Ta$_{4}$V$_{5}$ (#139) by DFT-PBEsol -> energy of formation 0.0 eV/atom
Co2AlGa2 (P-3m1) by DFT-PBEsol -> volume 13 Å³/atom
CuSiNS (#160) by PET-MAD-S 1.6 (machine-learned potential) -> energy of formation 0.4 eV/atom
Hf$_{2}$Zr$_{2}$Se$_{7}$Te (#6), -1.5% uniaxial strain along [100] by B3PW91 -> calculated band gap 0.8 eV
BeCuGaS$_{3}$ (#9) by MACE-MPA-0+D3(BJ) (machine-learned potential) -> bulk modulus 85 GPa
Cs$_{2}$ZnSi (#63), -2% biaxial strain in the (001) plane by DFT-PBEsol -> volume 35 Å³/atom
BaYCu$_{2}$Ga$_{2}$ (#164) by PET-MAD-S 1.6 (machine-learned potential) -> elastic constant C44 18.84 GPa, Poisson's ratio (Hill average) 0.306, longitudinal speed of sound in a polycrystal 3.965 km/s, transverse speed of sound in a polycrystal 2.095 km/s, elastic Debye temperature 246.7 K
Cd$_{8}$Cu (#12) by PET-OMat-S (machine-learned potential) -> shear modulus (Hill average) 10.91 GPa, Young's modulus (Hill average) 30.06 GPa, Poisson's ratio (Hill average) 0.378, longitudinal speed of sound in a polycrystal 2.607 km/s, transverse speed of sound in a polycrystal 1.154 km/s, elastic Debye temperature 139.1 K
MgZn$_{7}$O$_{8}$ (#156) by DFT-PBEsol -> hole mass (harmonic mean over directions) 0.534 m_e
MgZn4STe4 (I-4m2) by DFT-PBEsol -> calculated smallest direct gap 1.253 eV
GeSiO$_{4}$ (#113) by DFT-PBEsol -> lowest optical phonon at the zone centre (negative if imaginary) 185.5 cm⁻¹, mean electronic relative permittivity 3.892, long-wavelength refractive index (mean over directions) 1.973, birefringence (extraordinary less ordinary index) 0.070
BaSbO$_{3}$ (#12) by rSCAN (remark: doubtful) -> hole mass (harmonic mean over directions) 0.610 m_e
Sc$_{3}$CuPd (#10) by hybrid DFT (HSE06) -> volume 20 Å³/atom
NpCuPO (P4/nmm), +2.4% uniaxial strain along [001], other dimensions held by PET-OMat-S (machine-learned potential) -> energy relative to the unstrained cell 4.291 meV/atom, uniaxial stress, positive in tension 3.959 GPa
Ta$_{6}$MoW$_{4}$Ru (#44) by HISS -> density of states within about 0.4 eV of the Fermi level 0.479 states/eV per atom
V$_{9}$Cu (#65) by AM05 -> density of states within about 0.2 eV of the Fermi level 1.483 states/eV per atom
KFeO6Cl (P312), at 5 GPa by PBEsol+SOC -> largest spin moment on one atom 1.606 μB, largest orbital moment on one atom, in size 0.003 μB
BeGa2Te4 (I-4), +2% biaxial strain in the (001) plane by DFT-PBEsol -> mean electron mass 0.33 m_e
FeNi3S4 (P-43m) by DFT-PBEsol -> bulk modulus 55 GPa
Al2SbAs (R-3m) by SOGGA -> bulk modulus 58 GPa
Zn6SSe2Te3 (Pm) by WC -> hole mass (harmonic mean over directions) 0.208 m_e
Ga$_{4}$In$_{3}$P$_{5}$As$_{2}$ (#160), -1.5% biaxial strain in the (0001) plane by DFT (r2SCAN) -> energy relative to the unstrained cell 5.248 meV/atom, mean in-plane stress, positive in tension -2.454 GPa
PdNi6In3Sn2 (P-3m1) by rMS-RPBEl (remark: doubtful: it includes the strain energy of another functional's geometry) -> energy of formation -0.1 eV/atom
BaSe (P63/mmc) by WC -> mean electron mass 0.54 m_e